Computed values

bare Co(0001), reaction Ru(EtCp)(NC4H4) → C11H12NRu* + H* (by C-H scission; Ru(EtCp)(NC4H4) = (ethylcyclopentadienyl)(pyrrolyl)ruthenium), 0.84 nm² cell by r²SCAN+rVV10 (remark: crowded by its periodic images) => Bader charge of the reacting Co atom at the transition state 0.07 e, Bader charge of the reacting C atom at the transition state -0.29 e, Bader charge of the reacting H atom at the transition state -0.08 e